## Zr2RePd (Fm-3m)
r2SCAN+rVV10 results
density: 10.99 g/cm3
decomposition energy (negative if stable): 60 meV atom⁻¹
E_coh: 6.57 eV/atom
density of states at the Fermi energy: 0.71 per eV per atom

## ScAl3O6 (R3)
r2SCAN results
density: 4.01 g/cm3
decomposition energy (negative if stable): 56 meV atom⁻¹
E_coh: 6.57 eV/atom

## C: diamond with 1 B and 1 S added, and 4 C removed, structure b20bc4
PBEsol results
energy relative to the starting structure: -0.32 eV

## La8In2N5 (Cmmm, orthorhombic)
PBE results
density: 6.69 g/cm3
decomposition energy (negative if stable): 67 meV atom⁻¹
E_coh: 5.31 eV/atom
density of states at the Fermi energy: 0.43 per eV per atom

## LiAlSi2N4 (I-42m, tetragonal)
r2SCAN results
total magnetic moment per atom: 0.0 μ_B/atom

## AgCrO4 (Cmcm, orthorhombic)
r2SCAN+U results
calculated band gap: 0.5 eV

## ZrSiO4 (I41/amd), gap: HSE06, wavelength: 193, thickness: 500
r2SCAN results
calculated Kane parameter Ep for the transition across the lowest direct bandgap: 0.03 eV

## TiTeS (P3m1, trigonal)
r2SCAN results
ωp,min over all directions: 0.19 eV
maximum plasma frequency over all directions: 2.11 eV
square root of the Fermi-surface average of v_F²: 2.45 10⁵ m/s
product of bulk resistivity and electron mean free path: 47.5 10⁻¹⁶ Ω m²
minimum ρλ over the transport axes: 32.0 10⁻¹⁶ Ω m²
degree of current spin polarization (negative when minority-spin dominated): 0.0 %

## FeCo2Si6 (Immm, orthorhombic)
r2SCAN results
volume: 13 Å^3/atom

## Ba3Al2Si2 (Immm, orthorhombic), (001) surface plane
RPBE results
RPBE ΔE_ads(*N): -0.31 eV

## H–Si(O)(O)–S–Si–OH dimer under +2% strain
PBE results
strain plus steric repulsion energy: 0.58 eV per dimer
ionization potential: 4.67 eV

## monoclinic Cu2GeS3 (Cc), (010) surface
r2SCAN+rVV10 results
ionisation energy I at the semilocal level: 5.21 eV
depth of the conduction band minimum below the vacuum level in semilocal DFT: 4.52 eV